Calculated properties

The recoil ejection of Cu from the surface of initially adsorbate-free Cu(111) slab with H added at an areal density of 9.1 nm⁻² (surface-normal outward recoil, Cu with 9 Cu-Cu / 2 Cu-H bonds to the surface, 0.93 Å below the topmost atom, lateral cell 0.66 nm², 0 K) was studied in r²SCAN, where its mean length of its Cu-Cu bonds to the surface (before the kick) equals 2.54 Å, its mean length of its Cu-H bonds to the surface (before the kick) equals 1.73 Å, its Bader charge of the kicked Cu (before the kick) equals 0.17 e, its mean Bader charge of the Cu bonded to it (before the kick) equals 0.07 e and its mean Bader charge of the H bonded to it (before the kick) equals -0.26 e.